Computed values

C2H5 on Mo(110) / rev-vdW-DF2 / shortest bond from adsorbate C to surface Mo: 2.26 Å / shortest bond from adsorbate H to surface Mo: 2.05 Å / longest C-H bond length within the adsorbate: 1.16 Å / C-C bond length within the adsorbate: 1.52 Å
InCl2(CO)⁻ + Cl dissociation channel of electron attachment to an isolated InCl3(CO) molecule / PBE0-D3(BJ)//ωB97X-D3(BJ) (remark: not checked against measurements) / thermochemical threshold energy at 0 K: 0.61 eV
L21 Cu2HfAl, relaxed using the r2SCAN functional / LAK / product ρλ of resistivity and mean free path (constant mean free path): 11.9 ×10⁻¹⁶ Ω m²
gaseous MoCl2(OEt), name: dichloro(ethoxo)molybdenum / ωB97X-D3(BJ) / zero-point energy: 1.992 eV
short-circuited Ag(111)/wurtzite AlN(0001)/Ag(111) capacitor, single-domain film of 8 cation layers, abrupt interfaces, fcc-Ag coherently strained to the film / r2SCAN+rVV10 (remark: not checked against measurements) / mean out-of-plane polar cation-anion offset in the bulk: 0.59 Å
amorphous In-Ga-Zn oxide (In:Ga:Zn = 3:1:1), O atom (bonded to 3 In; 3.23 Å from the defect) at an O vacancy holding one H (charge -1; as H on metal; the missing O was bonded to 3 In and 1 Ga; nearest metals Ga at 1.7 Å, In at 2.4 Å, In at 2.6 Å, In at 2.9 Å and In at 3.4 Å) / DFT (r2SCAN) (remark: such values missed their lab check; a learned potential made the glass; it may ionize in a larger cell; metals trap two of the electrons, and in HSE06 such forms are almost never as stable as charge +1; includes a lasting rearrangement of the glass) / quadrupole coupling C_Q of ¹⁷O: 4.86 MHz / field-gradient asymmetry η: 0.26
gaseous FeBr2(CO)4⁻, doublet, anion of: dibromotetracarbonyliron / ωB97X-D3(BJ) / Fe-Br distance (center to ligand): 2.795 Å / Fe-C distance (center to ligand): 1.854 Å / Br-Fe-Br angle: 180 degrees / smallest Br-Fe-C angle: 89 degrees / largest Br-Fe-C angle: 91 degrees / smallest C-Fe-C angle: 90 degrees
the first transition state in the aqueous cleavage of the Ge-Sn bond of GeH3-SnH3 (a cluster model of GeSn) by HF, 3 further explicit waters, etchant at 1 mol/L, direct path with no adduct; at this point: Ge-F forms, Ge-Sn breaks and 2 H transfers / ωB97M-V/SMD//B3LYP-D4 / Ge-Sn Wiberg bond order (bond to the leaving group): 0.06 / intrinsic atomic orbital charge on the central Ge: 0.86 e / intrinsic atomic orbital charge on the leaving Sn: -0.21 e / Ge-F Wiberg bond order (forming bond): 0.55